Calculated properties

With r²SCAN, we obtain for BaY3InSi2 (space group P21/c) a largest atomic moment of 0.11 μB, a magnetisation of 0.04 T, a size of the spin polarisation at Fermi level of 30 % and a lead of parallel spins over the best other order of 9 meV per magnetic atom.
With GGA-PBEsol, we obtain for Co2FeTc (space group Cmcm) a largest atomic moment of 0.75 μB, a magnetisation of 0.00 T, a size of the spin polarisation at Fermi level of 0.00 % and a lead of parallel spins over the best other order of -9 meV per magnetic atom.
With r²SCAN, we obtain for InSc2 (space group P63/mmc) (remark: the magnetic order is undecided) a largest atomic moment of 0.42 μB, a magnetisation of 0.16 T, a size of the spin polarisation at Fermi level of 81 % and a lead of parallel spins over the best other order of 1 meV per magnetic atom.
With r²SCAN, we obtain for Ca5P4V (space group P21/m) a largest atomic moment of 2.32 μB, a magnetisation of 0.00 T and a lead of parallel spins over the best other order of -5 meV per magnetic atom.
With r²SCAN, we obtain for V3O4 (space group I41md) a largest atomic moment of 1.75 μB.
With r²SCAN, we obtain for Ca5CAs2 (space group P21/c) (remark: the magnetic order is undecided) a largest atomic moment of 0.11 μB and a magnetisation of 0.00 T.
Calculations on MnMoTi2 (space group Fm-3m) with r²SCAN yield a largest atomic moment of 3.36 μB, a magnetisation of 0.00 T, a size of the spin polarisation at Fermi level of 0.00 % and a lead of parallel spins over the best other order of -106 meV per magnetic atom.
Calculations on Te4V5 (space group C2/m) with r2SCAN+rVV10 (remark: the magnetic order is undecided) yield a largest atomic moment of 2.21 μB, a magnetisation of 0.00 T and a size of the spin polarisation at Fermi level of 0.00 %.
With r2SCAN+rVV10, we obtain for CrTe4V (space group P21/c) a largest atomic moment of 2.94 μB, a magnetisation of 0.38 T, a size of the spin polarisation at Fermi level of 99 % and a lead of parallel spins over the best other order of 14 meV per magnetic atom.
With r2SCAN+U, we obtain for FeHf2InO6 (space group Pca21) a largest atomic moment of 3.27 μB, a magnetisation of 0.00 T and a lead of parallel spins over the best other order of -76 meV per magnetic atom.
With r²SCAN, we obtain for Al2Cr (space group Cmcm) a largest atomic moment of 2.95 μB, a magnetisation of 0.00 T, a size of the spin polarisation at Fermi level of 0.00 % and a lead of parallel spins over the best other order of -93.5 meV per magnetic atom.
With r2SCAN+rVV10, we obtain for As3Cr3La (space group P21/m) a largest atomic moment of 3.11 μB, a magnetisation of 0.00 T and a size of the spin polarisation at Fermi level of 0.00 %.
Calculations on CoK3O2 (space group Pnma) with r²SCAN yield a largest atomic moment of 1.66 μB and a magnetisation of 0.00 T.
Calculations on BaC (space group C2/m) with r²SCAN yield a largest atomic moment of 0.05 μB, a magnetisation of 0.00 T and a size of the spin polarisation at Fermi level of 0.00 %.
Calculations on Ti5Cu8Ga3 (space group Pm-3m) with r²SCAN yield a largest atomic moment of 0.92 μB, a magnetisation of 0.13 T, a size of the spin polarisation at Fermi level of 4 % and a lead of parallel spins over the best other order of 24.4 meV per magnetic atom.
Calculations on FeMn2O6W (space group P1) with r2SCAN+U yield a largest atomic moment of 4.17 μB, a magnetisation of 0.00 T and a lead of parallel spins over the best other order of -31 meV per magnetic atom.